Simulation summary

Crystal, Symmetry, Case, Method, Remark, Surface formation energy [J/m²]
Hf3Zr2C2N3(1 1 0) surface, I4mm, 4.6 Å film, r²SCAN+SOC, doubtful: it includes the strain energy of another functional's geometry, 1.8
Nb5Mo(1 1 0) surface, P4/mmm, 4.6 Å film, MACE-MPA-0 (machine-learned potential), -, 2.1
BeSiSb2, I-42d, "(110) surface, 6.1 Å film", DFT (r2SCAN), -, 0.8
Y6AlTe2(10-10) surface, P-62m, 21.3 Å film, DFT-PBEsol, -, 0.8
Sr2SnS3(0 0 1) surface, C2/c, 11.9 Å film, hybrid DFT (HSE06), -, 0.4
BaMnIrAs2(1 0 0) surface, I-4m2, 7.9 Å film, DFT (r2SCAN), not the ground state, 0.7
Mg4PtSi2, R-3m, "(11-20) surface, 8.8 Å film", optB88-vdW, doubtful: it includes the strain energy of another functional's geometry, 1.1
U2Ir2Sn(1 0 0) surface, P4/mbm, 7.6 Å film, PET-OMat-S (machine-learned potential), -, 1.5
VRu2Zn(1 1 0) surface, Fm-3m, 6.3 Å film, SOGGA, doubtful: it includes the strain energy of another functional's geometry, 2.6
PdAl3(1 0 0) surface, Pnma, 10.1 Å film, DFT-PBEsol, "doubtful: the cells may differ in a second way, such as a distortion that only some of them made, so their differences needn't come from the stated change", 1.5
uranium monosilicide (USi), Pnma, "(0 1 0) surface, 5.2 Å film", DFT (r2SCAN), doubtful: it includes the strain energy of another functional's geometry, 1.1
AlSnO3(10-10) surface, P-31m, 8.6 Å film, hybrid DFT (HSE06), -, 1.1
YAlN2, Pna21, "(010) surface, 10.5 Å film", optB88-vdW, doubtful: it includes the strain energy of another functional's geometry, 1.7
RuRh3(3 1 1) surface, Pm-3m, 9.1 Å film, hybrid DFT (HSE06), doubtful: it includes the strain energy of another functional's geometry, 2.8
SrRuGa(1 0 1) surface, P4/nmm, 3.8 Å film, MACE-MPA-0 (machine-learned potential), -, 0.9
La4PdAg3(1 1 0) surface, P4/mmm, 13.2 Å film, PET-OMat-S (machine-learned potential), -, 0.6